DFT results

compound & case & theory & remark & quadrupole coupling C_Q of ⁶⁷Zn [MHz] \\
\hline
amorphous phase of InGaZnO$_4$ (270 K/ps quench) & Zn atom (bonded to 5 O; 3.17 Å from the defect) at an O vacancy (charge +2; the missing O was bonded to 1 In, 1 Ga and 2 Zn; nearest metals In at 2.4 Å, Zn at 2.4 Å, Ga at 2.6 Å, Zn at 3.0 Å and Zn at 3.2 Å) & HSE06 on r2SCAN geometries & such values missed their lab check; a learned potential made the glass & -24.5 \\